| Compound | System | Functional | Remark | Integrated IR absorption intensity per cell, polarised along the surface normal [km/mol] |
|---|---|---|---|---|
| α-cristobalite SiO2(101) with 4.9 single silanols per nm² | band of the symmetric N-C stretch of CH3 bonded to N (mixed with the rock of CH3 bonded to N; 2 modes per cell) at the reacting site after the step O-H* + HfCp(NMe2)3 → O-Hf(C5H5)(NMe2)2* + HNMe2, 1.6 nm² cell | r2SCAN+rVV10 | not checked against measurements; the product may have lower forms | 15 |
| silicon (001) (clean, 2x1 reconstruction) | band of the umbrella of CH3 bonded to Si (one mode per cell) at the reacting site after the step SiH3CH3(g) → SiH2CH3* + H* (at the two atoms of one dimer (bare Si and bare Si)), 2.4 nm² cell | r2SCAN+rVV10 | not checked against measurements; this method's intensities are noisy on Si and Ge, and weak ones by twofold or more; the product may have lower forms | 0.0 |
| β-Si3N4(0001) covered with NH2 (6.0 nm⁻²) and NH (6.0 nm⁻²) | band of the N-H stretch of hydrogen-bonded NH bonded to two Si (the lower in wavenumber of 2 such; one mode per cell) at the reacting site after the step N-H* + SiH2I2 → N-SiH2I* + HI, 1.5 nm² cell | r2SCAN+rVV10 | not checked against measurements; the product may have lower forms | 84 |